Simulation summary

Calculations on the reaction RuCp2* → Ru(cyclo[CCHCHCHCH])(Cp)* + H* on Ru(0001) precovered with 7.5 CO per nm² (1.59 nm² cell) with harmonic transition-state theory on RPBE//rev-vdW-DF2 (remark: may be too fast, as any rise to the separated fragments isn't counted; the reactant is unbound in this method, so this means little) yield a 200 °C forward rate constant, log10(k/s⁻¹) of 8.6, a 300 °C forward rate constant, log10(k/s⁻¹) of 9.4 and a 400 °C forward rate constant, log10(k/s⁻¹) of 10.0.

Calculations on the step Hf(CH3O)* + H* ⟶ CH3OH* + Hf* on the mixed Hf/N-terminated HfN(100) slab with harmonic transition-state theory on rev-vdW-DF2 (remark: this method missed its lab check on barriers; the saddle is only one stage's, and another may be higher; DFT didn't follow the whole path) yield a log10 of the forward rate constant in site⁻¹ s⁻¹ at 200 °C and unit coverages of -14.4, a log10 of the forward rate constant in site⁻¹ s⁻¹ at 300 °C and unit coverages of -9.6, a log10 of the forward rate constant in site⁻¹ s⁻¹ at 400 °C and unit coverages of -6.3 and a log10 of the site-normalized backward rate constant in s⁻¹ at unit coverages, 300 °C of 10.7.

With harmonic transition-state theory on optB88-vdW//rev-vdW-DF2, we obtain for the reaction Ni(EtCp)2* → Ni(EtCp)* + (EtCp)* on Ni/Si-terminated NiSi(111) precovered with 2.6 Si per nm² (1.54 nm² cell) (remark: the same calculation in rev-vdW-DF2 missed its lab check on clean surfaces' barriers; DFT didn't follow the whole path; may be too fast, as any rise to the separated fragments isn't counted) a 200 °C forward rate constant, log10(k/s⁻¹) of -0.7, a 300 °C forward rate constant, log10(k/s⁻¹) of 1.6, a 400 °C forward rate constant, log10(k/s⁻¹) of 3.3 and a log10 of the reactive sticking coefficient at 300 °C of -2.7.

Calculations on the reaction CH3CH(CH2)NCHCNC(CH3)CH3* → CH3CH(CH)NCHCNC(CH3)CH3* + H* on Co/Si-terminated CoSi2(110) with harmonic transition-state theory on RPBE//rev-vdW-DF2 yield a 200 °C forward rate constant, log10(k/s⁻¹) of 9.0, a 300 °C forward rate constant, log10(k/s⁻¹) of 9.7, a 400 °C forward rate constant, log10(k/s⁻¹) of 10.3 and a log10 of the site-normalized backward rate constant in s⁻¹ at unit coverages, 300 °C of 10.3.